Computed values

Task: estimate the r2SCAN+D3(BJ) result for Si incorporated on the In sublattice (Si_In) (site 5 of 5) in ordered In0.625Ga0.375Se [P3m1] (substitution level 1/15).
Answer: energy of substitution 1.96 eV

Task: estimate the hybrid DFT (HSE06) result for Ag incorporated on the Cu sublattice (Ag_Cu) in Mg4AuCu intermetallic [I422] (substitution level 1/4) (remark: doubtful: it includes the strain energy of another functional's geometry).
Answer: energy of substitution -0.06 eV

Q: What does hybrid DFT (HSE06) give for Mn substituting for Hf in SrHfO3 [Pnma] (1 in 8)?
A: The energy of substitution is 6.32 eV.

Q: What does hybrid DFT (HSE06) give for Hg incorporated on the Cu sublattice (Hg_Cu) (site 1 of 2) in Cu3AsS4 [I-42m] (substitution level 1/15)?
A: The energy of substitution is 1.48 eV.